First-principles data

LC-ωPBE-D3(BJ)/SMD//B3LYP-D4 predicts that the aqueous cleavage of the Si-Ge bond of SiH2(OH)-Ge(GeH3)3 (a cluster model of SiGe) by HF2⁻ (3 further explicit waters, etchant at 1 mol/L, associative path) (remark: this method missed its lab check; the change with temperature is unreliable; ωB97M-V's barriers for Ge and SiGe are far above those from measured etch rates) has a log10(k_Eyring/s⁻¹) per bond at 80 °C with 1 mol/L etchant of 2.2.

r²SCAN-D4/SMD//B3LYP-D4 predicts that rupture of the Si–O linkage of Si(OSiH3)(OH)2-OSiH3 (a molecular model of SiO2) on attack by HF together with HCl in water (reactants plus 3 explicit H2O, preformed etchant complex conc. 1 M, associative mechanism) (remark: this method missed its lab check; the change with temperature is unreliable) has a lg(k/s⁻¹) per bond from Eyring theory at 80 °C and c(preassociated etchant) = 1 mol/L of 2.7.

ωB97M-V/C-PCM//B3LYP-D4 predicts that the aqueous oxidation of the Si-H bond of Si(BH3⁻)(SiH3)(OH)-H (a cluster model of silicon with boron) by peracetic acid (concerted oxidation with 3 additional explicit waters, etchant concentration 1 mol L⁻¹) (remark: this method missed its lab check; the change with temperature is unreliable; B3LYP-D4 and ωB97M-V disagree, so the saddle may be misplaced) has a log10(k_Eyring/s⁻¹) per bond at 80 °C with 1 mol/L etchant of -4.4.

DLPNO-CCSD(T)/CBS//B3LYP-D4 plus ωB97M-V/SMD solvation predicts that Si-H bond cleavage in SiH(SiH3)2-H (Si cluster model) by aqueous F⁻ (associative attack at 1 molar etchant, with 3 more water molecules included explicitly) (remark: this method missed its lab check; the change with temperature is unreliable) has a log10(k_Eyring/s⁻¹) per bond at 80 °C with 1 mol/L etchant of -7.5.

r²SCAN-D4/SMD//B3LYP-D4 gives the Si(SiH3)3-H + ClO⁻ reaction (aqueous Si-H oxidation, cluster model of Si) (microsolvated by 3 additional H2O, c(etchant) = 1 mol/L, oxidation in multiple steps) (remark: this method missed its lab check; the change with temperature is unreliable) a log10(k_Eyring/s⁻¹) per bond at 80 °C with 1 mol/L etchant of 2.5.

LC-ωPBE-D3(BJ)/SMD//B3LYP-D4 predicts that the attack of NH3(aq) that breaks the Si–N bond of Si(NHSiH3)2F-NHSiH3 (a cluster representing silicon nitride) (associative attack at 1 molar etchant, with 3 more water molecules included explicitly) (remark: this method missed its lab check; the change with temperature is unreliable; ωB97M-V's Si-N barriers are far below those from measured etch rates) has a log10(k_Eyring/s⁻¹) per bond at 80 °C with 1 mol/L etchant of -0.5.

PBE0-D3(BJ)/SMD//B3LYP-D4 gives Si–N bond cleavage in Si(CH2SiH3)(OH)2-NHSiH3 (a cluster model of SiCN) by OH⁻ in aqueous solution (associative attack at 1 molar etchant, with 3 more water molecules included explicitly) (remark: this method missed its lab check; the change with temperature is unreliable; ωB97M-V's Si-N barriers are far below those from measured etch rates) a log10(k_Eyring/s⁻¹) per bond at 80 °C with 1 mol/L etchant of 1.5.

r²SCAN-D4/SMD//B3LYP-D4 gives the aqueous cleavage of the Ge-N bond of Ge(OH)3-NHGe(OH)3 (a cluster model of the oxidised surface of a nitride of Ge) by acid hydrolysis with H3O⁺ (3 further explicit waters, etchant at 1 mol/L, associative path) (remark: this method missed its lab check; the change with temperature is unreliable; a lower path may exist) a log10(k_Eyring/s⁻¹) per bond at 80 °C with 1 mol/L etchant of 6.9 and a log10(k_Eyring/s⁻¹) per bond at 160 °C with 1 mol/L etchant of 5.7.

r²SCAN-D4/SMD//B3LYP-D4 predicts that Si–N bond cleavage in Si(NH2)3-N(CH3)2 (a cluster model of SiCN) by HF2⁻ in aqueous solution (associative attack at 1 molar etchant, with 3 more water molecules included explicitly) (remark: this method missed its lab check; the change with temperature is unreliable; ωB97M-V's Si-N barriers are far below those from measured etch rates) has a log10(k_Eyring/s⁻¹) per bond at 80 °C with 1 mol/L etchant of 8.8.

PBE0-D3(BJ)/SMD//B3LYP-D4 predicts that the reaction in which aqueous peracetic acid oxidizes the germanium–hydrogen bond of the GeH2(SiH3)-H cluster model for SiGe (concerted oxidation with 3 additional explicit waters, etchant concentration 1 mol L⁻¹) (remark: this method missed its lab check; the change with temperature is unreliable; B3LYP-D4 and ωB97M-V disagree, so the saddle may be misplaced; ωB97M-V's barriers for Ge and SiGe are far above those from measured etch rates) has a log10(k_Eyring/s⁻¹) per bond at 80 °C with 1 mol/L etchant of -3.9.

ωB97M-V/C-PCM//B3LYP-D4 predicts that the aqueous oxidation of the Si-C bond of Si(OH)3-CH3 (a cluster model of a low-k organosilicate) by HO2⁻ (3 further explicit waters, etchant at 1 mol/L, multistep oxidation) (remark: this method missed its lab check; the change with temperature is unreliable; probably too high, as this functional overestimates saddles with a long O-O bond) has a log10(k_Eyring/s⁻¹) per bond at 80 °C with 1 mol/L etchant of -6.0.

ωB97M-V/C-PCM//B3LYP-D4 gives the aqueous reaction of water with the InP model cluster In(OH)2(H2O)-PH2 that breaks the In–P bond (hydrolysis in pure H₂O, 3 explicit waters in addition to the reactants) (remark: this method missed its lab check; the change with temperature is unreliable; rough, as its top isn't a saddle; the metal has fewer neighbors than in many solids, so may react far more easily than its film; the metal may hold too few waters; ωB97M-V's barriers on metals are below measured ones) a log10 of the Eyring rate constant per bond (s⁻¹) in pure water at 80 °C of -4.5 and a log10 of the Eyring rate constant per bond (s⁻¹) in pure water at 160 °C of -2.7.

LC-ωPBE-D3(BJ)/SMD//B3LYP-D4 predicts that the breaking of the Ge-Si bond in a cluster model of SiGe, Ge(SiH3)2(OH)-SiH3, on reaction with HF in the aqueous phase (1 M etchant, +3 explicit H2O, direct reaction, no adduct formed) (remark: this method missed its lab check; the change with temperature is unreliable; ωB97M-V's barriers for Ge and SiGe are far above those from measured etch rates) has a log10(k_Eyring/s⁻¹) per bond at 80 °C with 1 mol/L etchant of -13.6.

LC-ωPBE-D3(BJ)/SMD//B3LYP-D4 predicts that Si–H bond cleavage in SiF3-H by HF2⁻ in aqueous solution (associative attack at 1 molar etchant, with 3 more water molecules included explicitly) (remark: this method missed its lab check; the change with temperature is unreliable; rough, as its top isn't a saddle) has a log10(k_Eyring/s⁻¹) per bond at 80 °C with 1 mol/L etchant of 6.8.

ωB97M-V/C-PCM//B3LYP-D4 predicts that Mo-O scission by HOAc (aqueous, MoO3 modeled as the cluster MoO2(OH)-OMoO2OH) (3 additional explicit water molecules, 1 M etchant, pathway in which the metal first binds the incoming group) (remark: this method missed its lab check; the change with temperature is unreliable; rough, as its top isn't a saddle; B3LYP-D4 and ωB97M-V disagree, so the saddle may be misplaced; the metal has fewer neighbors than in many solids, so may react far more easily than its film; the metal may hold too few waters; ωB97M-V's barriers on metals are below measured ones; forms with a further bridge, which can be much lower, were left out) has a log10(k_Eyring/s⁻¹) per bond at 80 °C with 1 mol/L etchant of -1.6.

ωB97M-V/C-PCM//B3LYP-D4 gives the aqueous cleavage of the Si-Si bond of SiH-Si at a corner of a ten-atom cage cut from silicon and capped with H, as on a (111) face (a cluster model of silicon) by OH⁻ (3 further explicit waters, etchant at 1 mol/L, direct path with no adduct) (remark: this method missed its lab check; the change with temperature is unreliable) a log10(k_Eyring/s⁻¹) per bond at 80 °C with 1 mol/L etchant of 1.6.